Computed values

Task: estimate the r2SCAN meta-GGA result for an O atom (bonded to 2 In and 1 Ga; 2.42 Å from the defect) at interstitial H (charge -1; as a hydroxyl; nearest metals Zn at 2.4 Å, In at 2.6 Å, In at 2.7 Å, Ga at 2.9 Å and Zn at 2.9 Å) in amorphous multicomponent oxide with In, Ga and Zn cations in a mole ratio of 1:1:2 (remark: not checked against measurements; a learned potential made the glass; it may ionize in a larger cell; metals trap two of the electrons, and in HSE06 such forms are almost never as stable as charge +1; includes a lasting rearrangement of the glass; without the cell's charged background, about 0.2 eV higher per unit of positive charge; with the core hole its sign may differ).
Answer: initial-state O 1s binding-energy shift (relative to its element's mean in the defect-free film) -0.10 eV and initial-state O 1s binding-energy shift (relative to the same atom without the defect) 0.11 eV

Q: What does r2SCAN+rVV10 give for an isolated Ga adatom on F-covered Si(111) (F bound 1:1 to the top-layer Si atoms) (remark: this method missed its lab check on barriers; may depend on the cell and k-mesh; an idealized termination)?
A: The hopping diffusion barrier in the easiest direction is 0.105 eV.

Q: What does r2SCAN+rVV10 on rev-vdW-DF2 geometries give for an ordered monolayer of the amine C4H11N (R-NH2 → RNH2*, R = butyl) on bare tetragonal SrTiO3(001), TiO2-ended (packing density 3.3 molecules/nm², 1 per supercell) (remark: not checked against measurements)?
A: The reaction energy per molecule (from the uncoated surface and the gas, negative if favourable) is -1.58 eV.

Task: estimate the HSE06 hybrid DFT result for near-interfacial H_i defect in an a-ZrO2/a-Al2O3 stack (on the a-ZrO2 side, 1.6 Å from interface 2, bonds: 1 O at charge +1, 2 Zr at charge -1, Fermi level at the valence band maximum of a-ZrO2, chemical potential from H2 molecules) (remark: one site in one model; its depth differs with its charge; not checked against measurements).
Answer: formation energy (charge +1) -2.96 eV and formation energy (charge -1) 4.16 eV

Task: estimate the LAK on r2SCAN geometries result for an O atom (bonded to 1 In, 1 Ga and 1 Zn; 3.56 Å from the defect) at an O vacancy (charge 0; the missing O was bonded to 2 Ga and 1 Zn; nearest metals Ga at 1.7 Å, Ga at 1.7 Å, Zn at 2.8 Å, Ga at 3.2 Å and Ga at 3.3 Å) in amorphous multicomponent oxide with In, Ga and Zn cations in a mole ratio of 1:3:2 (remark: such values missed their lab check; a learned potential made the glass).
Answer: quadrupole coupling C_Q of ¹⁷O 4.39 MHz

Task: estimate the RPBE on rescaled r2SCAN geometries result for a free-standing 0.89 nm thick (001) film of Cu3Al (space group Pmmn) (with the a axis shorter than b, 8 atomic layers, both faces Al/Cu-terminated and cut 0.77 Å above the next Cu layer) (remark: this method missed its lab check on elements' work functions).
Answer: work function 4.34 eV

Task: estimate the DFT (PBEsol) result for HfO2:Ho (Pca2₁, 6.25% cation-site substitution, 1.56% of O sites vacant for charge balance) (zero stress, single Hf30Ho2O63 SQS, lowest-energy unconstrained switching path found, 32 f.u. reversed) (remark: not checked against measurements).
Answer: switching barrier 50.3 meV per formula unit

Task: estimate the LAK on r2SCAN geometries result for a Ga atom (bonded to 5 O at 1.82 to 2.07 Å) in amorphous multicomponent oxide with In, Ga and Zn cations in a mole ratio of 3:2:1 (pristine, quenched model 8) (remark: such values missed their lab check; a learned potential made the glass).
Answer: quadrupole coupling C_Q of ⁷¹Ga -17.5 MHz

Q: What does G0W0@ωB97X-D3(BJ)//ωB97X-D3(BJ) give for gaseous Si(nPr) (name: propylsilicon) (remark: not checked against measurements)?
A: The binding energy of occupied level 13 (counted from the highest, with levels of like energy grouped) is 25.0 eV.

Task: estimate the r2SCAN on r2SCAN+rVV10 geometries result for an O atom (bonded to C, and to Zr of the surface; accepting an H bond from O) of intact adsorbed CF3COOH on hydroxylated monoclinic ZrO2(-111), with 4.5 bridging OH per nm² (coverage 0.75 per nm²) (remark: at best metastable, as a reacted form is lower; a bond of the surface opens).
Answer: Bader charge of O (ground state) -1.25 e, Bader charge of O (with the core hole, counting its charge) -0.72 e and adsorbate's gain of Bader electrons with the core hole (which overstates the charge transfer) 0.33

Task: estimate the detailed balance with unit sticking on rev-vdW-DF2 result for SiF2I2 adsorbed on Si-terminated ZrSi2(021) (axes c < a < b) (remark: this method missed its lab check on binding energies; some starts fell apart, so it may be short-lived).
Answer: log10 of the desorption rate constant in s⁻¹ (200 °C) 11.0, log10 of the desorption rate constant in s⁻¹ (300 °C) 11.9 and log10 of the desorption rate constant in s⁻¹ (400 °C) 12.5

Q: What does B3LYP-D4/C-PCM give for the aqueous cleavage of the Si-O bond of SiF3-OSiF3 (a cluster model of SiO2) by HF with H3O⁺ (3 further explicit waters, etchant at 1 mol/L, its parts already together, associative path) (remark: this method missed its lab check)?
A: The Gibbs energy rise at 25 °C (between the two points that set ωB97M-V's barrier) is 36.6 kJ/mol.